First-principles data

[Tersoff (force field)] ordered Ge0.25Si0.75 [#63], biaxially strained by -1.5% in the (001) plane: strain energy Es = 5.780 meV atom⁻¹, mean in-plane normal stress in the tension-positive convention = -3.051 GPa
[GFN1-xTB (tight binding)] GaAl2PAs2 [P3m1], +1.2% biaxial strain in the (0001) plane: strain energy Es = 2.531 meV atom⁻¹, mean in-plane normal stress in the tension-positive convention = 1.512 GPa
[GGA-PBEsol] Cs2GeF2Cl4 [#139], (001) biaxial strain, ε∥ = +3%, ε⊥ = 0: strain energy Es = 2.891 meV atom⁻¹, mean in-plane normal stress in the tension-positive convention = 0.512 GPa
[PET-MAD-S 1.6 (machine-learned potential)] InAl2N3 [I-4m2], -3% uniaxial strain along [110]: strain energy Es = 5.271 meV atom⁻¹, tension-positive uniaxial stress = -4.478 GPa
[AM05] Sc2Se2Te [#71], (100) biaxial strain, ε∥ = +1.5%, ε⊥ = 0: strain energy Es = 4.047 meV atom⁻¹, mean in-plane normal stress in the tension-positive convention = 1.598 GPa
[r²SCAN] ZnSnP2 [P-4m2], +1.6% biaxial strain in the (001) plane: strain energy Es = 4.040 meV atom⁻¹, mean in-plane normal stress in the tension-positive convention = 1.815 GPa
[optB86b-vdW] Pd2In3 [#164], biaxially strained by -2.4% in the (0001) plane (remark: doubtful: the k-mesh, or the interpolation on it, may be too coarse): strain energy Es = 12.56 meV atom⁻¹, mean in-plane normal stress in the tension-positive convention = -4.372 GPa
[EAM (force field)] NiPt [R-3m], +1.5% biaxial strain in the (10-10) plane: strain energy Es = 4.513 meV atom⁻¹, mean in-plane normal stress in the tension-positive convention = 3.759 GPa
[PET-OMat-S (machine-learned potential)] CsCl-type IrAl, uniaxial [001] strain of -1.5%: strain energy Es = 2.161 meV atom⁻¹, tension-positive uniaxial stress = -3.641 GPa
[AM05] AlNbO4 [I41md], +2.25% shear strain between [001] and [100]: strain energy Es = 1.763 meV atom⁻¹, stress in shear = 2.473 GPa
[Stillinger-Weber (force field)] ordered ZnS0.5Te0.5 [#156], biaxially strained by +2.4% in the (11-20) plane: strain energy Es = 11.99 meV atom⁻¹, mean in-plane normal stress in the tension-positive convention = 3.178 GPa
[DFT-LDA] geikielite (MgTiO3) [#148], biaxially strained by +3% in the (11-20) plane: strain energy Es = 16.89 meV atom⁻¹, mean in-plane normal stress in the tension-positive convention = 8.709 GPa
[PET-MAD-S 1.6 (machine-learned potential)] B8 MgTe, biaxially strained by +1% in the (0001) plane: strain energy Es = 1.821 meV atom⁻¹, mean in-plane normal stress in the tension-positive convention = 1.097 GPa
[r²SCAN] BeAg2TiS4 [I-42m], -2% uniaxial strain along [100]: strain energy Es = 0.943 meV atom⁻¹, tension-positive uniaxial stress = -0.727 GPa
[GGA-PBEsol] BaCO3 [#160], biaxially strained by -0.5% in the (0001) plane: strain energy Es = 0.251 meV atom⁻¹, mean in-plane normal stress in the tension-positive convention = -0.516 GPa
[r2SCAN+rVV10] SnBi4S7 [#164], uniaxial ε_[11-20] = +2.4%, ε⊥ = 0: strain energy Es = 4.231 meV atom⁻¹, tension-positive uniaxial stress = 2.147 GPa
[PET-OMAD-S+D3(BJ) (machine-learned potential)] tetradymite-type Sb2SeTe2 [R-3m], +6.75% shear strain between [1-100] and [0001]: strain energy Es = 11.79 meV atom⁻¹, stress in shear = 1.764 GPa
[r²SCAN] ordered In0.75Ga0.25As0.75Sb0.25 [#6], uniaxial [001] strain of -1.5%: strain energy Es = 1.607 meV atom⁻¹, tension-positive uniaxial stress = -1.189 GPa
[r²SCAN] Al2NP [#31], biaxially strained by -2% in the (001) plane: strain energy Es = 12.24 meV atom⁻¹, mean in-plane normal stress in the tension-positive convention = -6.820 GPa
[r²SCAN] CuF3 [#167], biaxially strained by +2.4% in the (10-10) plane: strain energy Es = 4.314 meV atom⁻¹, mean in-plane normal stress in the tension-positive convention = 2.536 GPa
[r²SCAN] BaSi2 [#212], biaxially strained by -2% in the (111) plane: strain energy Es = 8.979 meV atom⁻¹, mean in-plane normal stress in the tension-positive convention = -2.927 GPa
[SCAN+rVV10] ordered Sc0.5In0.25Ga0.25N [#160], uniaxial [0001] strain of +0.8%: strain energy Es = 0.763 meV atom⁻¹, tension-positive uniaxial stress = 3.303 GPa
[EAM (force field)] Ti2Ag [#139], uniaxial ε_[100] = +2%, ε⊥ = 0: strain energy Es = 3.334 meV atom⁻¹, tension-positive uniaxial stress = 2.787 GPa
[GGA-PBEsol] SrAl2Te4 [I422], -1.5% biaxial strain in the (001) plane: strain energy Es = 2.515 meV atom⁻¹, mean in-plane normal stress in the tension-positive convention = -0.847 GPa